DFT results

[HSE06] trigonal BeZn2Se2Te(11-20) (space group P3m1, No. 156), 4.0 Å slab: calculated E_g = 3.6 eV
[r²SCAN] trigonal ordered Ge0.75Si0.25 (space group P3, No. 143), V_Si^× defect (site 2 of 3), 72 atoms per supercell: average outward breathing displacement of the defect's nearest neighbours = -0.243 Å, largest host-atom relaxation distance = 0.287 Å